compound  symmetry  case  method  result
Ag₃CdPt₆  #6  under biaxial strain of +2.25% in the (010) plane, other dimensions fixed  r²SCAN  electronic density of states near the Fermi level (within about 0.2 eV) 0.586 states/eV per atom; elastic strain energy 20.62 meV atom⁻¹; direction-averaged in-plane stress σip (positive for tension) 8.508 GPa
AlRhTa  #74  using the TaCuAl cell parameters  r²SCAN  electronic density of states near the Fermi level (within about 0.2 eV) 0.900 states/eV per atom